DFT results

m-hafnium dioxide, V$_{O}$-Zr$_{Hf}$ complex, charge +1, spin 1/2, on the O site with 3 Hf at a mean 2.08 Å, about C1 symmetry, nucleus: O with 4 Hf at 2.11 to 2.31 Å, 4.39 Å from the atom with the most spin by DFT-HSE06 → N$_{p}$↑ − N$_{p}$↓ in the atom's PAW sphere 0.015 electrons
wurtzite aluminium nitride, Zr$_{Al}$-Hf$_{Al}$ complex, charge -1, spin 1/2, about Cs symmetry, nucleus: Al with 4 N at 1.83 to 1.90 Å, 3.22 Å from the atom with the most spin, mean of 2 alike by DFT-HSE06 → ²⁷Al nuclear quadrupole coupling constant (NQCC) -3.51 MHz, EFG asymmetry parameter η 0.74, Voronoi spin population of the atom 0.005 electrons, integrated s spin density inside the atomic PAW sphere 0.003 electrons, N$_{p}$↑ − N$_{p}$↓ in the atom's PAW sphere 0.002 electrons
amorphous Ga-Zn oxide (Ga:Zn = 1:5), Zn atom (bonded to 4 O; 2.57 Å from the defect) at an O vacancy holding two H (charge +2; as one H on metal and a hydroxyl; the missing O was bonded to 2 Ga and 1 Zn; nearest metals Ga at 1.7 Å, Zn at 2.0 Å, Ga at 2.9 Å, Zn at 3.0 Å and Ga at 3.3 Å) by HSE06 on r2SCAN geometries (remark: such values missed their lab check; a learned potential made the glass) → ⁶⁷Zn NQCC (C_Q) 28.1 MHz
Mo-doped Zn$_{2}$SnO$_{4}$ (P$_{4122}$), 12.5% Mo_Sn, 1.5×10²¹ cm⁻³, neutral dopants arranged periodically, fixed undoped r2SCAN cell, without spin-orbit interaction by LAK on r2SCAN geometries (remark: not checked against measurements; one dopant per cell can't show mixed charge states) → free-carrier-to-dopant ratio n$_{free}$/N$_{dop}$ (carriers in host bands) 0.00